PtGeS in Pca21, #29 by an independent-particle absorption spectrum (r2SCAN, shifted to HSE06's gap) (remark: by direct transitions alone, 0.58 eV above the indirect gap) → optical absorption edge taken at α = 1 μm⁻¹ 1.96 eV
CsSb3Te2 in P-3m1, #164 by r2SCAN+rVV10 with independent particles and HSE06's gap, where absorption reaches 1 per μm → optical absorption edge taken at α = 1 μm⁻¹ 0.57 eV